DFT results

Crystal & Symmetry & Case & Method & Remark & Result & expt. \\
\hline
Nb6CN2 & - & (10-10) slab, approximately 9 Å thick, indexed in the unit cell of the ordered structure & GGA-PBEsol & - & electron work function 3.63 eV & - \\
Y3AgIn5 & #157 & neutral indium vacancy (9-fold site), 27-atom host supercell, chemical potentials taken from the elemental phases & r²SCAN+SOC & doubtful: it includes the strain energy of another functional's geometry & formation energy E_f 1.32 eV & - \\
SnSTe & #160 & hafnium replacing tin (3-fold site), on 1 of 8 sublattice sites & r2SCAN meta-GGA & - & a-axis lattice constant 7.893 Å; unit cell dimension c 19.23 Å; ⟨d⟩ from the doped site to its 3 NNs 2.495 Å; volumetric strain based on volume per atom 0.144 % & - \\
W5MoIr5Cu & Pm & neutral Ir-on-W antisite (site 3 of 5), 24-atom cell & r2SCAN meta-GGA & - & mean radial displacement of the defect's first coordination shell (positive outward) -0.006 Å; maximum host-atom displacement 0.043 Å & - \\
Ta3Al2 & #127 & - & EAM (force field) & without LO-TO splitting & top zone-centre optical mode 386 1/cm & - \\
CuTi2Sb3 & #115 & arsenic replacing antimony (5-fold site), on 1 of 12 sublattice sites & GGA-PBEsol & - & electronic DOS in a window of about ±0.4 eV centered on the Fermi energy 0.693 states/eV per atom & - \\
rutile SnO2 & P42/mnm & Na substituting for Sn, 12.5% Na & DFT-LDA & - & calculated widest DOS gap near the Fermi level E_F 1.390 eV; calculated occupied-unoccupied gap 0.000 eV & SnO2 (P42/mnm): band gap = 3.5 eV (n-type electrode) \\
La3Pd3Ge & - & (010) film, about 9 Å thick (on the ordered crystal's own axes), with Y for the outermost La & r2SCAN meta-GGA & - & electron work function 3.41 eV & - \\
TaPt2 & Immm & - & HSE06 hybrid DFT & - & electronic DOS in a window of about ±0.4 eV centered on the Fermi energy 0.422 states/eV per atom & - \\
V2W3CN4 & P3m1 & neutral C vacancy, 40-atom cell, from the pure elements & r2SCAN meta-GGA & - & formation energy E_f 2.55 eV & - \\
ZrTa3W8 & #156 & - & GGA-PBEsol & - & electronic DOS in a window of about ±0.4 eV centered on the Fermi energy 0.729 states/eV per atom; mixing enthalpy with respect to P63/mmc TaW2 and P63/mmc ZrW2 -0.914 meV atom⁻¹ & - \\
(110) BaCaZn surface & #129 & t_film = 10.9 Å & HSE12s & - & electron work function 2.55 eV & - \\